DFT results

Crystal & Space group & Case & measured & Functional & Remark & Result \\
\hline
Ca$_{2}$PdCu$_{4}$Ge$_{3}$ & P$\bar{4}$m2 & neutral point defect V$_{Ca}$, 30-atom supercell, referenced to the pure elements & - & r2SCAN+SOC & doubtful: it includes the strain energy of another functional's geometry & ΔE$_{f}$ 3.64 eV \\
Ag$_{3}$NbSe$_{3}$Te & R3m & - & - & HSE06 & - & volume 31.5 Å3/atom \\
CoNi$_{3}$Al$_{3}$ & Imm2 & - & - & EAM (force field) & doubtful: it relaxed to a cell whose proportions differ from the given one's by over 8% & lowest q = 0 optical phonon frequency ν$_{opt}$ (minus sign if imaginary) 58.93 cm-1 \\
Sr$_{5}$Al$_{6}$ & P$\bar{6}$m2 & neutral point defect V$_{Sr}$ (16-fold site), 33-atom host supercell & - & r²SCAN & - & mean outward NN displacement Δr around the defect -0.009 Å; maximum host-atom displacement 0.326 Å \\
Rb2SbSnH & P21/m & - & - & HSE06 & - & volume 35.6 Å3/atom \\
CaAg$_{3}$Ga$_{2}$ & P6/mmm & point defect Si$_{Ga}$, substitution level 1/12 & - & PBEsol+D3(BJ) & doubtful: it includes the strain energy of another functional's geometry & substitutional energy 0.38 eV \\
stannite Cu$_{2}$CdSnSe$_{4}$ & - & point defect Mn$_{Cu}$, substitution level 1/10 & undoped Cu2CdSnSe4 (stannite, I-42m): band gap 0.94 eV (300 K, direct, average or recommended value) & HISS & doubtful: the moment doesn't fit the electron count, so bands are partly filled on this k-mesh & calculated width of the largest electronic gap close to E$_{F}$ 1.042 eV; calculated highest occupied to lowest unoccupied eigenvalue gap 0.000 eV; total spin moment per cell 4.75 μ_B; largest on-site spin moment 4.584 μ_B \\
beta-Nb$_{2}$C & P$\bar{3}$1m & - & a = 5.417, c = 4.972 Å (hexagonal) & r²SCAN & - & lattice parameter along the a axis 5.430 Å; lattice parameter c 4.946 Å \\